[EAM (force field)] CoPtCu5 (Cm), (010) surface, 6.5 Å film: E_surf = 2.12 J/m2
[CHGNet 0.3.0 (machine-learned potential)] Ag (Fm-3m), (001) surface, 4.1 Å film: E_surf = 0.58 J/m2; vs observed: Ag (Fm-3m): mean surface energy = 1.14 J/m² (crystal-vapor)